With GW (G0W0@PBE), we obtain for LaOCl (P4/nmm, no. 129) a theoretical band gap of 6.31 eV. With DFT-PBE, we obtain for NbZrC (P2/m, no. 10) (at the lattice parameters of TaNbC) a theoretical band gap of 0.00 eV.